Crystal	Space group	System	Functional	Remark	Result
NiSrSi$_3$	I4mm	(100) face, 6.2-Å-thick slab	DFT-LDA	-	theoretical band-gap energy 0.00 eV
HfZr2TiN4	C2/m	(010) surface, 6.3 Å film	DFT (PBEsol)	-	electronic density of states near the Fermi level (within about 0.2 eV) 0.460 states/eV per atom
ordered In$_{0.5}$Ga$_{0.5}$Se	P3m1	neutral gallium vacancy (site 2 of 2), 32-atom supercell, referenced to the pure elements	PET-OMat-S+D3(BJ) (machine-learned potential)	-	formation enthalpy 1.95 eV
Sc3ZrCo8	R3m	neutral Sc vacancy (next to 12 Co, 3 Sc and 1 Zr), 36-atom cell	DFT (PBEsol)	-	spin polarization near the Fermi level -16.76 %; net spin magnetic moment per cell 6.44 μB; largest atomic spin magnetic moment 0.754 μB
FeCrNbTa	P4mm	(110) face, 8.6-Å-thick slab	HSE06 hybrid DFT	doubtful: it includes the strain energy of another functional's geometry	surface energy 2.24 J m⁻²
Zr5TaSb2	C2/c	Pb substituting for Sb, 1 in 8	r2SCAN meta-GGA	-	a-axis lattice constant 12.60 angstrom; cell length b 11.27 angstrom; lattice parameter c 5.653 angstrom; mean distance between the dopant and its 10 nearest neighbours 3.131 angstrom; volumetric strain based on volume per atom 0.390 %
VSi2	P3212	Bi substituting for V, 1 in 9	DFT-LDA	doubtful: it includes the strain energy of another functional's geometry	ΔE$_{sub}$ 7.29 eV
Ni2VPO7	Cm	Cr substituting for Ni, 1 in 6	HSE06 hybrid DFT	-	ΔE$_{sub}$ -1.92 eV
SbSe$_2$	C2/m	2D sheet, thickness 1 layer	revTPSS	-	hole effective mass (harmonic mean over directions) 0.303 m_e
Al$_5$Se$_8$	F$\bar{4}$3m	-	r2SCAN meta-GGA	-	V/N 21.9 Å^3/atom
TaNaOCl$_4$	C2/m	2D sheet, 2L	DFT-LDA	doubtful: the cells may differ in a second way, such as a distortion that only some of them made, so their differences needn't come from the stated change	theoretical band-gap energy 3.07 eV
NiFe$_2$W	I$\bar{4}$m2	(100) face, 5.4-Å-thick slab	optB86b-vdW	-	workfunction 4.86 eV